Computed values

mBJ gives HgK2SiTe4 (space group I-42m, No. 121) (+1.5% strain along [001], no Poisson relaxation) a hole mass (harmonic mean over directions) of 0.970 m_e.
DFT-PBEsol predicts that TiBa2OS3 (space group Immm, No. 71) has a hole mass (harmonic mean over directions) of 0.583 m_e, a shear modulus (Hill average) of 36.01 GPa, a Young's modulus (Hill average) of 93.08 GPa, a Poisson's ratio (Hill average) of 0.292 and a longitudinal speed of sound in a polycrystal of 5.093 km/s.
hybrid DFT (HSE06) gives CS2 (space group P42/mnm) (at 1 GPa) (remark: doubtful) a hole mass (harmonic mean over directions) of 0.834 m_e.
DFT-PBEsol predicts that BeCd5S3Te3 (space group Cm, No. 8) (under biaxial strain of -2.4% in the (001) plane) has a hole mass (harmonic mean over directions) of 0.260 m_e, an energy relative to the unstrained cell of 7.155 meV/atom and a mean in-plane stress, positive in tension of -1.749 GPa.
DFT-PBEsol predicts that Pb3Mg2Se4Te (space group Imm2, No. 44) has a hole mass (harmonic mean over directions) of 0.980 m_e.
MGGAC gives ErAlB2O6 (space group R-3) (remark: doubtful) a hole mass (harmonic mean over directions) of 2.312 m_e.
r2SCAN+D4 predicts that Al4GaAs2Sb3 (space group I-4m2, No. 119) (under biaxial strain of -0.5% in the (001) plane) has a hole mass (harmonic mean over directions) of 0.204 m_e, an energy relative to the unstrained cell of 0.412 meV/atom and a mean in-plane stress, positive in tension of -0.500 GPa.
WC predicts that BaSn3O4 (space group P-62c) has a hole mass (harmonic mean over directions) of 0.761 m_e.
vdW-DF2 gives Al4InP2Sb3 (space group Imm2) a hole mass (harmonic mean over directions) of 0.120 m_e.
DFT-PBEsol predicts that HfCdAg2SSe3 (space group Amm2, No. 38) has a hole mass (harmonic mean over directions) of 0.384 m_e.
TASK gives Mg6SeS2Te3 (space group P31m, No. 157) (remark: doubtful) a hole mass (harmonic mean over directions) of 0.586 m_e.
GLLB-SC gives Cd5SnS5Se (space group Cm) (on the lattice of Cd5ZnS5Se) a hole mass (harmonic mean over directions) of 1.875 m_e.